Compound; Symmetry; Theory; Remark; ΔEf [eV atom⁻¹]
YZnAsO; P4/nmm, #129; DFT (r2SCAN); -; -2.1
Hf₂N₂Se; P6₃/mmc, #194; RPA@r²SCAN; -; -1.8
AsAuF₆; Fm3̄m, #225; DFT (r2SCAN); -; -1.8
TiPt3; Pmmn; DFT (PBEsol); -; -0.8
Hf5Te6Se2; C2/m; MACE-MPA-0 (machine-learned potential); -; -0.9
RhNi3Cu4; I4/mmm; DFT (r2SCAN); doubtful; 0.1
ZrVSe4; P2/m; vdW-DF-C09; doubtful: it includes the strain energy of another functional's geometry; -1.0
NiAg₆; R3̄m, #166; RPA@r²SCAN; -; 0.1